Computed values

transition state for S penetration into the Al-terminated RuAl(100) surface, between the most stable adsorbed and absorbed (≤ 2.15 Å deep) states of S, at 1.4 atoms/nm² | rev-vdW-DF2 (remark: the saddle leads to a state with a displaced host atom) | S local-mode frequency, lower of two normal to the migration path, host frozen: 359 cm^-1 | S vibrational frequency (higher of two transverse modes, frozen lattice): 413 cm^-1
atomic S on the Al/Sc-terminated Al3Sc(111) surface, 1.1 S atoms/nm², most stable site | rev-vdW-DF2 | ν_min(S) (lowest of 3 modes, fixed host): 194 cm^-1 | vibrational wavenumber of S in the frozen host (intermediate mode of three): 199 cm^-1 | highest of the three S normal-mode frequencies in a rigid host: 295 cm^-1
sulfur interstitial in the subsurface region of Mo(110), S coverage of 1.8 atoms/nm², most favorable site 2.15 to 4.3 Å beneath the surface | rev-vdW-DF2 (remark: metastable, as a structure with a displaced host atom lies over 1 eV lower) | ν_min(S) (lowest of 3 modes, fixed host): 313 cm^-1 | vibrational wavenumber of S in the frozen host (intermediate mode of three): 390 cm^-1 | highest of the three S normal-mode frequencies in a rigid host: 610 cm^-1
subsurface interstitial S under the Rh(111) surface, 1.8 S atoms/nm², most stable site up to 2.15 Å deep | rev-vdW-DF2 (remark: a host atom moved far off its site) | ν_min(S) (lowest of 3 modes, fixed host): 281 cm^-1 | vibrational wavenumber of S in the frozen host (intermediate mode of three): 286 cm^-1 | highest of the three S normal-mode frequencies in a rigid host: 450 cm^-1